DFT results

Crystal	Case	Functional	Remark	Interlayer slip barrier [meV per unit cell]	Interlayer sliding barrier per unit area [meV/Å²]
bilayer GaS (parallel, AbbA BccB → AbbA CaaC sliding)	under 8 GPa of vertical compressive stress, atomic planes lettered upward, capitals mark anions	rev-vdW-DF2	not checked against measurements; this method probably binds layers somewhat too strongly	73.63	6.558